optB88-vdW//r2SCAN+rVV10 predicts that the reaction Ru(acac)2(CO)2 → Ru(acac)(CO)2* + acac* (Ru(acac)2(CO)2 = bis(acetylacetonato)dicarbonylruthenium) on bare Pt(111) (1.67 nm² cell) (remark: not checked against measurements; its electronic state is in doubt) has a reaction energy with the products still adsorbed, referenced to the separated reactants of -2.31 eV. r2SCAN+rVV10 predicts that the reaction Hf(MeCp)2Me2 → Hf(MeCp)Me2* + MeCp* (Hf(MeCp)2Me2 = dimethylbis(methylcyclopentadienyl)hafnium) at a full inhibitor layer of aniline (bound by aniline → C6H6N* + ½ H2; 1.9 per nm²) on clean Ru(0001) (1.57 nm² periodic slab model) (remark: not checked against measurements; other bonds change too) has a reaction energy with the products still adsorbed, referenced to the separated reactants of -0.28 eV. rev-vdW-DF2//r2SCAN+rVV10 gives the reaction Mo(C6H6)2 → Mo(C6H6)* + C6H6 on amorphous TiO2 surface bearing 4.1 OH groups per nm² (1.46 nm² periodic slab model) (remark: not checked against measurements; a structure isn't fully relaxed; its electronic state is in doubt; one patch of a glass that a learned potential made) a reaction energy with the products still adsorbed, referenced to the separated reactants of -0.17 eV. r2SCAN+rVV10 gives the reaction C3H7O* + H2O → iPrOH + OH* at a full inhibitor layer of isopropanol (bound by iPrOH → C3H7O* + ½ H2; 4.0 per nm²) on clean W(110) (1.48 nm² periodic slab model) (remark: this method missed its lab check on layers' densities and losses) a reaction energy with the products still adsorbed, referenced to the separated reactants of -0.37 eV, a ΔE_rxn (separated reactants → separated products) of 0.71 eV, an overall reaction energy, separated reactants to separated products (annealed surface) of 0.38 eV and a byproduct desorption energy, E_des of 1.08 eV. HSE06-D3(BJ)//r2SCAN+rVV10 predicts that the reaction [C6H5O]* + Hf(NMe2)4 → NMe2* + [C6H5O]Hf(NMe2)3 (Hf(NMe2)4 = tetrakis(dimethylamido)hafnium) at a full inhibitor layer of phenol (bound by phenol → C6H5O* + H*; 1.7 per nm²), less one molecule per cell, on amorphous Si3N4 with 4.3 NH2 and 4.3 NH per nm² (1.16 nm² cell) (remark: not checked against measurements; its edge-sharing tetrahedra may be unusually reactive; one patch of a glass that a learned potential made; the slab has a lower form) has a reaction energy with the products still adsorbed, referenced to the separated reactants of -1.43 eV and a ΔE_rxn (separated reactants → separated products) of -0.16 eV. HSE06-D3(BJ)//r2SCAN+rVV10 gives the reaction Ru(EtCp)* + H2 → RuH* + EtCpH on a-Ta2O5 at 4.7 OH nm⁻² with surface-bound O-Ru(EtCp)* from the Ru(EtCp)(pyrrolyl) + O-H* ligand-exchange step with pyrrole elimination (1.27 nm² periodic slab model) (remark: not checked against measurements; one patch of a glass that a learned potential made; the slab has a lower form) a reaction energy with the products still adsorbed, referenced to the separated reactants of 0.10 eV, a ΔE_rxn (separated reactants → separated products) of 2.34 eV and a byproduct desorption energy, E_des of 2.24 eV. optB88-vdW//r2SCAN+rVV10 predicts that the reaction [C6H6O3P]* + Ru(tmm)(CO)3 → [C6H6O3P]Ru(tmm)(CO)2* + CO (Ru(tmm)(CO)3 = tricarbonyl(trimethylenemethane)ruthenium) at a full inhibitor layer of phenylphosphonic acid (bound by PhPO3H2 → PC6H6O3* + ½ H2; 4.5 per nm²), less one molecule per cell, on TiN(100) (clean surface) (1.78 nm² periodic slab model) (remark: not checked against measurements) has a reaction energy with the products still adsorbed, referenced to the separated reactants of 1.98 eV and a ΔE_rxn (separated reactants → separated products) of 1.99 eV. rev-vdW-DF2//r2SCAN+rVV10 predicts that the reaction O-H* + Ru(EtCp)(NC4H4) → O-Ru(EtCp)* + pyrrole (Ru(EtCp)(NC4H4) = (ethylcyclopentadienyl)(pyrrolyl)ruthenium) at a full inhibitor layer of (dimethylamino)trimethylsilane (bound by SiMe3(NMe2) + H* → SiC3H9* + C2H7N; 2.8 per nm²), less one molecule per cell, on amorphous SiO2 with 4.1 OH per nm² (1.45 nm² cell) (remark: not checked against measurements; one patch of a glass that a learned potential made; the slab has a lower form) has a reaction energy with the products still adsorbed, referenced to the separated reactants of 0.00 eV and a ΔE_rxn (separated reactants → separated products) of 1.11 eV. HSE06-D3(BJ)//r2SCAN+rVV10 predicts that the reaction Ru(tmm)(CO)3 → C7H5O3Ru* + H* (by C-H scission, and then H2O leaves to the gas; Ru(tmm)(CO)3 = tricarbonyl(trimethylenemethane)ruthenium) at a full inhibitor layer of butylphosphonic acid (bound by BuPO3H2 → PC4H10O3* + H*; 2.8 per nm²), less one molecule per cell, on wurtzite CoO(0001) with 5.7 bridging OH per nm² (a model of cobalt's native oxide) (1.40 nm² cell) (remark: not checked against measurements) has a reaction energy with the products still adsorbed, referenced to the separated reactants of 0.08 eV and a ΔE_rxn (separated reactants → separated products) of 0.73 eV. optB88-vdW//r2SCAN+rVV10 gives the reaction Mo(CO)6 → Mo(CO)6* (between the inhibitors) at a full inhibitor layer of iodoethane (bound by EtI → C2H5* + I*; 2.6 per nm²), less one molecule per cell, on clean Mo(110) (1.54 nm² periodic slab model) (remark: not checked against measurements; the inhibitors move aside, over an unknown barrier) a reaction energy with the products still adsorbed, referenced to the separated reactants of -3.53 eV. rev-vdW-DF2//r2SCAN+rVV10 gives the reaction Ru(chd)(CO)3 → C9H7O3Ru* + H* (by C-H scission; Ru(chd)(CO)3 = tricarbonyl(1,3-cyclohexadiene)ruthenium) on amorphous WO3 with 4.1 OH/nm² (model of the native oxide on W) (1.46 nm² periodic slab model) (remark: not checked against measurements; one patch of a glass that a learned potential made; the product isn't quite the equation's) a reaction energy with the products still adsorbed, referenced to the separated reactants of 0.48 eV. optB88-vdW//r2SCAN+rVV10 predicts that the reaction O-H* + Ta(NMe2)5 → O-Ta(NMe2)4* + HNMe2 (Ta(NMe2)5 = pentakis(dimethylamido)tantalum) on disordered RuO2 layer on Ru(0001), with 3.8 OH per nm² (a model of ruthenium's native oxide) (1.57 nm² cell) (remark: not checked against measurements; its electronic state is in doubt; one patch of a glass that a learned potential made) has a reaction energy with the products still adsorbed, referenced to the separated reactants of -2.86 eV, a ΔE_rxn (separated reactants → separated products) of -2.11 eV, an overall reaction energy, separated reactants to separated products (annealed surface) of -2.55 eV and a byproduct desorption energy, E_des of 0.74 eV. rev-vdW-DF2//r2SCAN+rVV10 gives the reaction [C8H18O3P]H* + MoCl5 → [C8H18O3P]MoCl4* + HCl at a full inhibitor layer of octylphosphonic acid (bound by OctPO3H2 → OctPO3H2*; 4.5 per nm²) on amorphous Al2O3 surface bearing 7.2 OH groups per nm² (1.11 nm² periodic slab model) (remark: not checked against measurements; a chelated product may be lower; one patch of a glass that a learned potential made; the reference layer relaxed to a lower form; the slab has a lower form) a ΔE_rxn (separated reactants → separated products) of 1.98 eV. rev-vdW-DF2//r2SCAN+rVV10 gives the reaction Ru(EtCp)2 → C14H17Ru* + H* (by C-H scission; Ru(EtCp)2 = bis(ethylcyclopentadienyl)ruthenium) at a full inhibitor layer of butanoic acid (bound by nPrCOOH → C4H7O2* + ½ H2; 6.1 per nm²), less one molecule per cell, on clean Cu(111) (1.48 nm² periodic slab model) (remark: not checked against measurements; the inhibitors move aside, over an unknown barrier) a reaction energy with the products still adsorbed, referenced to the separated reactants of 1.66 eV. r2SCAN+rVV10 predicts that the reaction O-[C4H12NSi]* + MoCl5 → O-MoCl4* + [C4H12NSi]Cl at a full inhibitor layer of bis(dimethylamino)dimethylsilane (bound by SiMe2(NMe2)2 + H* → SiC4H12N* + C2H7N; 2.0 per nm²), less one molecule per cell, on amorphous MoO3 with 4.1 OH/nm² (model of the native oxide on Mo) (1.46 nm² periodic slab model) (remark: not checked against measurements; one patch of a glass that a learned potential made) has a reaction energy with the products still adsorbed, referenced to the separated reactants of -0.48 eV and a ΔE_rxn (separated reactants → separated products) of 0.27 eV. optB88-vdW//r2SCAN+rVV10 gives the reaction Ru(EtCp)2 → Ru(EtCp)* + EtCp* (Ru(EtCp)2 = bis(ethylcyclopentadienyl)ruthenium) on clean c-TaN(100), distorted (1.54 nm² periodic slab model) (remark: not checked against measurements; a structure isn't fully relaxed; its electronic state is in doubt; the ideal slab's distortion is peculiar to this cell) a ΔEr for forming the adsorbed products from the non-interacting reactants, with the surface annealed of -2.34 eV. ωB97M-V//r2SCAN+rVV10 gives the reaction LaCp3 → La(C5H5)2* + C5H5* (LaCp3 = tris(cyclopentadienyl)lanthanum) on amorphous HfO2 surface bearing 6.7 OH groups per nm² (1.19 nm² periodic slab model) (remark: not checked against measurements; one patch of a glass that a learned potential made) a ΔEr for forming the adsorbed products from the non-interacting reactants, with the surface annealed of -1.50 eV. ωB97M-V//r2SCAN+rVV10 with a CCSD(T) cluster correction gives the reaction Si3H8 → SiH(SiH3)2* + H* (opening one of the surface's Si-Si bonds) on Si(110), with one H on each top Si atom (1.25 nm² cell) (remark: not checked against measurements) a reaction energy with the products still adsorbed, referenced to the separated reactants of 0.61 eV. optB88-vdW//r2SCAN+rVV10 gives the reaction MoCl5 → MoCl4* + Cl* at a full inhibitor layer of butanethiol (bound by BuSH → C4H9S* + ½ H2; 7.0 per nm²), less one molecule per cell, on clean Rh(111) (0.99 nm² periodic slab model) (remark: not checked against measurements; includes a rearrangement of the surface; its electronic state is in doubt; r2SCAN+rVV10's magnetism here may be an artefact; the inhibitors move aside, over an unknown barrier; the reference layer relaxed to a lower form) a reaction energy with the products still adsorbed, referenced to the separated reactants of -1.15 eV. r2SCAN+rVV10 predicts that the reaction MoCl5 → MoCl4* + Cl* at a full inhibitor layer of (dimethylamino)trimethylsilane (bound by SiMe3(NMe2) + H* → SiC3H9* + C2H7N; 2.8 per nm²) on hydroxylated (0001) face of hexagonal wurtzite ZnO with OH in bridging positions at 5.6 groups per nm² (1.44 nm² periodic slab model) (remark: not checked against measurements; in the adsorbed product the ligand only bridges to the surface; the polar slab has an unscreened field) has a reaction energy with the products still adsorbed, referenced to the separated reactants of -0.49 eV. optB88-vdW//r2SCAN+rVV10 gives the reaction C4H7O* → C3H7* + CO* at a full inhibitor layer of butanal (bound by butanal → C4H7O* + ½ H2; 6.1 per nm²) on clean Co(0001) (1.47 nm² periodic slab model) (remark: r2SCAN+rVV10 missed its lab check on layers' densities and losses; the products may lie far above their lowest places) a reaction energy to the adsorbed products of 0.42 eV. HSE06-D3(BJ)//r2SCAN+rVV10 predicts that the reaction MoO2Cl2 → MoO2Cl* + Cl* (opening one of the surface's Si-Ge bonds) on Si0.5Ge0.5(100) with OH on each dimer's Si and H on its Ge, on alternate sides of the row (1.22 nm² periodic slab model) (remark: not checked against measurements; a structure isn't fully relaxed; its electronic state is in doubt; one random arrangement of the alloy; other bonds change too) has a reaction energy with the products still adsorbed, referenced to the separated reactants of -1.01 eV. rev-vdW-DF2//r2SCAN+rVV10 gives the reaction MoCl5 → MoCl4* + Cl* at a full inhibitor layer of (dimethylamino)trimethylsilane (bound by SiMe3(NMe2) → SiC5H14N* + H*; 2.7 per nm²), less one molecule per cell, on bare CoSi2(111), ending in a Si-Co-Si trilayer (1.10 nm² cell) (remark: not checked against measurements) a reaction energy with the products still adsorbed, referenced to the separated reactants of -2.25 eV. rev-vdW-DF2//r2SCAN+rVV10 predicts that the reaction Hf(NEtMe)4 → C12H31HfN4* + H* (by C-H scission; Hf(NEtMe)4 = tetrakis(ethylmethylamido)hafnium) on TiC(100) (clean surface) (1.21 nm² periodic slab model) (remark: not checked against measurements) has a reaction energy with the products still adsorbed, referenced to the separated reactants of -1.76 eV. r2SCAN+rVV10 predicts that the reaction Si-H* + MoCl5 → Si-MoCl4* + HCl on hydrogen-terminated 4H-SiC(0001) surface with one H bonded to each topmost Si (0.98 nm² periodic slab model) (remark: not checked against measurements; on the hexagonally stacked one of this polytype's two terraces) has a ΔE_rxn (separated reactants → separated products) of 1.62 eV.